DFT results

Calculations on Al₂InSc₂N₅ (R3m) (R3m ordering, 12% unlike pairs) with DFT-PBEsol yield a formation energy of -1.25 eV per atom. With DFT-PBEsol, we obtain for CuPdV₂Sc₂ (P4/mmm) a formation energy of -0.02 eV per atom. With PET-OMat-S (machine-learned potential), we obtain for PdCoMn (I4mm) a formation energy of 0.03 eV per atom. With PET-MAD-S 1.6 (machine-learned potential), we obtain for Mo₃NbN₄ (C2/m) a formation energy of -0.68 eV per atom. Calculations on Al₂GaScO₆ (R3) with SevenNet-0 (machine-learned potential) yield a formation energy of -2.86 eV per atom. With DFT-r2SCAN, we obtain for TiZrHf₂Si₄ (Pm) a formation energy of -0.86 eV per atom. With DFT-PBE, we obtain for ScGa2AlN4 (P3m1) a formation energy of -0.94 eV per atom. With PBE+D3(BJ), we obtain for VSnS₂Se₂ (P-6m2) a formation energy of -0.43 eV per atom. With revTPSS, we obtain for HfGeO₄ (P-4m2) (remark: doubtful: it includes the strain energy of another functional's geometry) a formation energy of -2.40 eV per atom. Calculations on Cd₂Hg₂O₃S (P4/mmm) with MACE-MPA-0 (machine-learned potential) yield a formation energy of -0.53 eV per atom. With DFT-PBE, we obtain for SnZrHfBa₃O₉ (Amm2) a formation energy of -2.96 eV per atom. Calculations on ScBN₂ (R3m) with r2SCAN+SOC yield a formation energy of -0.79 eV per atom. With SevenNet-0 (machine-learned potential), we obtain for PbCu₂SiO₄ (Pmmm) (remark: doubtful: it includes the strain energy of another functional's geometry) a formation energy of -0.89 eV per atom. With DFT-PBEsol, we obtain for PtNaRbI₆ (F-43m) a formation energy of -0.87 eV per atom. Calculations on Ni₆LiP₄ (P-6m2) with DFT (LDA) yield a formation energy of -0.65 eV per atom. Calculations on AlGaIn₂O₆ (P-6m2) with PBEsol+D3(BJ) (remark: doubtful: it includes the strain energy of another functional's geometry) yield a formation energy of -2.10 eV per atom. With PBEsol+D3, we obtain for Ga₂In₂P₃Sb (Amm2) a formation energy of -0.18 eV per atom. Calculations on PdTi₃Si₄ (Pm) with DFT-PBE (remark: doubtful: it includes the strain energy of another functional's geometry) yield a formation energy of -0.57 eV per atom. With DFT-PBEsol, we obtain for NbP (P-6m2) (remark: doubtful) a formation energy of -1.10 eV per atom. Calculations on AlCu₂Ni (P2/m) with PET-OMat-S (machine-learned potential) yield a formation energy of -0.25 eV per atom. With DFT (LDA), we obtain for Ga₂AlAg₃S₃Se₃ (Cm) (remark: doubtful: it includes the strain energy of another functional's geometry) a formation energy of -0.23 eV per atom. Calculations on TiBi₂PbO₆ (R3) with revPBE (remark: doubtful: it includes the strain energy of another functional's geometry) yield a formation energy of -1.47 eV per atom. With DFT-PBEsol, we obtain for Co₃N₄ (Fd-3m) (remark: doubtful: it includes the strain energy of another functional's geometry) a formation energy of 0.17 eV per atom. Calculations on Ti₂ZrPb₃O₉ (Pmm2) with revTPSS (remark: doubtful: it includes the strain energy of another functional's geometry) yield a formation energy of -2.38 eV per atom. With DFT-r2SCAN, we obtain for W3SeO12 (Pmm2) a formation energy of -1.72 eV per atom. Calculations on GeSn₅N₈ (Pm) with PET-MAD-S 1.6 (machine-learned potential) yield a formation energy of 0.17 eV per atom. Calculations on L11 CuNi with vdW-DF2 yield a formation energy of 0.02 eV per atom. With r2SCAN+rVV10, we obtain for SnPbSe₂ (R-3m) a formation energy of -0.55 eV per atom. With PET-MAD-S 1.6 (machine-learned potential), we obtain for InYB₂N₄ (P2/m) a formation energy of -1.03 eV per atom. Calculations on Nb₄Ta₃ZrN₈ (P3m1) with PET-OMAD-S (machine-learned potential) yield a formation energy of -1.39 eV per atom. Calculations on Nb₂Hf₃C₅ (R-3m) with DFT (LDA) yield a formation energy of -0.89 eV per atom. Calculations on Pt₄Ge₃Si₃ (P-6m2) with PET-MAD-S 1.6 (machine-learned potential) yield a formation energy of -0.43 eV per atom.